{"formula": "triclinic AgAu7Sn8Sb8", "sg": "P1, no. 1", "xc": "r2SCAN", "remark": "doubtful: it includes the strain energy of another functional's geometry", "energy of mixing from AuSnSb and AgSnSb in the Pbca structure [meV/atom]": 2.698}